DFT results

Q: What does DFT-r2SCAN give for trigonal YAlP$_{2}$ in P3m1?
A: The volume per atom is 25.6 Å³ per atom.

Task: estimate the PET-OMAD-S (machine-learned potential) result for hexagonal WTiGe$_{2}$ in P$\bar{6}$m2.
Answer: volume per atom 15.7 Å³ per atom